Simulation summary

According to RPBE, W diffusion along the (21-31) twin boundary in hcp Ru (remark: the same calculation in r2SCAN missed its lab check) has an energy of the substitutional W above the most stable state of W there of 0.00 eV, an energy of the pair of substitutional W and a vacancy on Ru sites above the most stable state of W there of 1.24 eV and an energy of the W interstitial or interstitialcy above the most stable state of W there of 1.55 eV.
According to r²SCAN, W diffusion along the Σ11 (113)[1-10] symmetric tilt grain boundary in bcc Mo (remark: this method missed its lab check) has an energy of the substitutional W above the most stable state of W there of 0.00 eV and an energy of the W interstitial or interstitialcy above the most stable state of W there of 1.15 eV.